Calculated properties

Zn7S6Se (R3m), neutral S vacancy (site 4 of 6), 42-atom cell by DFT-HSE06 => calculated maximum bandgap in the neighbourhood of the Fermi energy 2.607 eV, calculated gap between the highest occupied and lowest unoccupied levels 2.607 eV
Y2VO5 (C2/c, monoclinic), tantalum on the yttrium site (6-fold site), 1 in 8 by DFT-HSE06 (remark: doubtful) => calculated maximum bandgap in the neighbourhood of the Fermi energy 2.302 eV
NiZnGeO4 (Cmcm, orthorhombic) by LDA+U (remark: not the ground state) => calculated maximum bandgap in the neighbourhood of the Fermi energy 1.743 eV, calculated gap between the highest occupied and lowest unoccupied levels 1.743 eV
TiSi3O8 (Pmmm, orthorhombic) by DD-RSH-CAM => calculated maximum bandgap in the neighbourhood of the Fermi energy 4.179 eV, calculated gap between the highest occupied and lowest unoccupied levels 4.179 eV
MgZn2S3 (I-4m2, tetragonal), neutral native sulfur interstitial, 30-atom cell by r2SCAN+rVV10 => calculated maximum bandgap in the neighbourhood of the Fermi energy 2.958 eV, calculated gap between the highest occupied and lowest unoccupied levels 2.958 eV
FeSi2 (Cmce), Pb substituting for Si (site 1 of 2), 1 in 16 by DFT-HSE06 => calculated maximum bandgap in the neighbourhood of the Fermi energy 1.198 eV, calculated gap between the highest occupied and lowest unoccupied levels 1.198 eV [expt.: undoped FeSi2 (orthorhombic β, Cmce): band gap 0.85 eV (298 K, direct)]
Ga5Al3PAs7 (P1, triclinic), bismuth on the arsenic site (site 6 of 7), 1 in 14 by DFT-r2SCAN => calculated maximum bandgap in the neighbourhood of the Fermi energy 1.202 eV, calculated gap between the highest occupied and lowest unoccupied levels 1.202 eV
Sr2MnTe2F2 (P-4m2, tetragonal), bismuth on the manganese site, 1 in 4 by DFT-HSE06 => calculated maximum bandgap in the neighbourhood of the Fermi energy 1.445 eV, calculated gap between the highest occupied and lowest unoccupied levels 0.027 eV, net spin magnetic moment per cell 4 Bohr magnetons, largest on-site spin moment 4.600 Bohr magnetons
BaP10 (Cmc21, orthorhombic), cesium on the barium site, 1 in 6 by DFT-HSE06 => calculated maximum bandgap in the neighbourhood of the Fermi energy 1.891 eV, calculated gap between the highest occupied and lowest unoccupied levels 0.000 eV
thortveitite-type Y2Si2O7, silver on the yttrium site, 1 in 6 by DSH => calculated maximum bandgap in the neighbourhood of the Fermi energy 4.232 eV, calculated gap between the highest occupied and lowest unoccupied levels 3.957 eV, net spin magnetic moment per cell 2 Bohr magnetons, largest on-site spin moment 0.829 Bohr magnetons
InGa5TeSe5, neutral vacant gallium site (site 4 of 5) in a sheet, 36-atom cell by HISS => calculated maximum bandgap in the neighbourhood of the Fermi energy 1.982 eV, net spin magnetic moment per cell 1 Bohr magnetons, largest on-site spin moment 0.361 Bohr magnetons
Cs2K2OsO4 (C2/m, monoclinic), antimony on the osmium site, 1 in 4 by DFT-HSE06 => calculated maximum bandgap in the neighbourhood of the Fermi energy 1.016 eV, calculated gap between the highest occupied and lowest unoccupied levels 0.805 eV, net spin magnetic moment per cell 7 Bohr magnetons, largest on-site spin moment 1.004 Bohr magnetons
cubic perovskite SrSiO3 by optB88-vdW => calculated maximum bandgap in the neighbourhood of the Fermi energy 3.088 eV, calculated gap between the highest occupied and lowest unoccupied levels 3.088 eV
GeS2 (P42/nmc, tetragonal) by HSE06+D3(BJ) => calculated maximum bandgap in the neighbourhood of the Fermi energy 2.288 eV, calculated gap between the highest occupied and lowest unoccupied levels 2.288 eV [expt.: GeS2 (phase not stated): band gap 3.4 eV]
AgAlTe2 (I-42d), Lu substituting for Ag, 1 in 10 by DD-RSH-CAM (remark: doubtful: the k-mesh, or the interpolation on it, may be too coarse) => calculated maximum bandgap in the neighbourhood of the Fermi energy 1.793 eV, net spin magnetic moment per cell 0.000 Bohr magnetons, largest on-site spin moment 0.000 Bohr magnetons [expt.: undoped AgAlTe2 (I-42d): band gap 2.27 eV]
MgCd5SeTe5 (Pm, monoclinic), sulfur on the tellurium site (site 1 of 5), 1 in 10 by SCAN+rVV10 => calculated maximum bandgap in the neighbourhood of the Fermi energy 0.923 eV, calculated gap between the highest occupied and lowest unoccupied levels 0.923 eV